DFT (PBE) predicts that the (100) surface of SnSiO4 in C2 (10.0 Å film) has a ⟨dNN⟩ of 1.740 angstrom, a height difference between the highest and lowest nuclei in the film of 9.193 angstrom and a shortest interatomic distance d_min of 1.590 angstrom.
PBE+D3 predicts that the (10-10) surface of InGaBiI in P63mc (13.2 Å film) has a computed smallest direct gap of 0.371 eV.
r2SCAN meta-GGA gives S substituting for N (next to 3 Hf and 3 Nb) in HfTaNb2N4 in P3m1 (1 in 16) (remark: doubtful: it includes the strain energy of another functional's geometry) a ΔE_sub of 3.5 eV.
r2SCAN meta-GGA gives the Zr_Sc defect in scandium monosulphide (ScS) in Immm, No. 71 (25% Zr-doped, under -0.75% (110) epitaxial strain) a DOS near EF (about ±0.4 eV) of 0.531 states/eV per atom.